DFT results

hybrid DFT (HSE06) gives HgMgO2 (space group R-3m) (remark: doubtful: two programs disagree under PBEsol) a smallest first-neighbour distance of mercury of 1.981 Å and a longest Hg–X distance (X = first-shell neighbor) of 1.981 Å.
HSE06+D3 predicts that C2HgN2S2 (space group C2/m) has a smallest first-neighbour distance of mercury of 2.412 Å and a longest Hg–X distance (X = first-shell neighbor) of 2.785 Å.